Computed values

SevenNet-l3i5 (machine-learned potential) run on Fe3Au8 in C2/m (remark: doubtful: it relaxed to a cell whose proportions differ from the given one's by over 8%) finished: atomic volume = 16.5 Å³ per atom